Computed values

r2SCAN run on CaSb2O4 (P4_2/mbc) finished: formation energy per atom = -1.97 eV per atom
r2SCAN run on Zr6CO (P-31c) finished: formation energy per atom = -1.00 eV per atom
r2SCAN run on Sr3Mg4In2 (C2/m) finished: formation energy per atom = -0.26 eV per atom
r2SCAN run on Al8Mn4Dy (I4/mmm) finished: formation energy per atom = -0.37 eV per atom
r²SCAN+rVV10 run on CoYbFrSe3 (Cmcm) finished: formation energy per atom = -1.32 eV per atom
r2SCAN run on Ga2Au5Ag5 (C2/m) finished: formation energy per atom = -0.08 eV per atom
r²SCAN+rVV10 run on SnGaCsTe3 (Cmcm) finished: formation energy per atom = -0.66 eV per atom
r2SCAN run on Ga4V2Zr (I4/mmm) finished: formation energy per atom = -0.50 eV per atom
r2SCAN run on AgPtLa3 (C2/m) finished: formation energy per atom = -0.60 eV per atom
r²SCAN+U run on CoBe2BaF8 (C2/m) finished: formation energy per atom = -3.41 eV per atom
r2SCAN run on CuTlK2F6 (Fm-3m) finished: formation energy per atom = -2.33 eV per atom
r2SCAN run on ZnCu2TeO6 (C2/c) finished: formation energy per atom = -1.03 eV per atom
r2SCAN run on Hf3Ag2OF12 (R-3m) finished: formation energy per atom = -3.44 eV per atom
r2SCAN run on PtIrHf2 (Cmcm) finished: formation energy per atom = -1.07 eV per atom
r2SCAN run on Fe2WP12 (Pbcn) finished: formation energy per atom = -0.34 eV per atom
r²SCAN+rVV10 run on Te2Se (P6_3/mmc) finished: formation energy per atom = 0.10 eV per atom